First-principles data

When Cu<sub>5</sub>Pt<sub>7</sub> (P4mm) is calculated with PET-OMat-S (machine-learned potential), the shear modulus (Hill average) is 58.11 GPa, the Young's modulus (Hill average) is 158.4 GPa, the elastic constant C11 is 303.0 GPa, the elastic constant C12 is 126.2 GPa, the elastic constant C13 is 170.9 GPa and the elastic constant C33 is 210.0 GPa.
When Bi<sub>2</sub>O<sub>6</sub>S (C2/c) is calculated with MACE-MPA-0 (machine-learned potential), the shear modulus (Hill average) is 38.15 GPa, the Young's modulus (Hill average) is 102.8 GPa, the Poisson's ratio (Hill average) is 0.347, the longitudinal speed of sound in a polycrystal is 4.612 km/s, the transverse speed of sound in a polycrystal is 2.230 km/s and the elastic Debye temperature is 316.3 K.
We ran r2SCAN meta-GGA on Ba<sub>3</sub>O<sub>6</sub>Ti<sub>2</sub> (I4/mmm) and found that its lattice constant a is 3.987 Å and its lattice constant c is 21.72 Å.
When Cr replacing Sn (CrSn) in Cu2HgSnTe4 (copper mercury tin telluride) (I-42m) (1 in 4) is calculated with r2SCAN meta-GGA, the substitution energy is 0.4 eV.
When the (010) surface of SiC (Amm2) (6.3 Å film) is calculated with vdW-DF3-opt2, the work function is 4.7 eV. Experimentally, SiC (alpha, P63mc) has a work function of 4.6 eV (300 K).
We ran HISS on tetragonal Cs2HgSnTe4 (cesium mercury tin telluride) (I-42m) and found that its calculated smallest direct gap is 2.193 eV and its hole mass (harmonic mean over directions) is 0.596 m_e.
When Hf3ZrS8 (R-3m) is calculated with SevenNet-l3i5+D3(BJ) (machine-learned potential), the formation energy is -1.7 eV per atom.
We ran HSE06 hybrid DFT on Ag<sub>2</sub>ClF<sub>2</sub> (Fddd) (remark: doubtful: it includes the strain energy of another functional's geometry) and found that its formation energy is -0.8 eV per atom.